| Formula | Symmetry | Method | Lowest optical phonon at the zone centre (negative if imaginary) [cm⁻¹] |
|---|---|---|---|
| HfS₂ | Pca2₁ | PBEsol | 68.05 |